Computed values

[rev-vdW-DF2] CrOCl in #59, 2D sheet, thickness 1 layer: electron affinity = 5.2 eV
[GGA-PBEsol] antifluorite Mg₂Ge (111) surface in #225, film 7.3 angstroms in thickness: electron affinity = 2.8 eV
[GGA-PBEsol] LaCN₂Cl (010) surface in #11, film 6.0 angstroms in thickness: electron affinity = 2.8 eV
[PBE+D3(BJ)] PbFCl-type LaOCl (100) surface, film 6.2 angstroms in thickness: electron affinity = 1.6 eV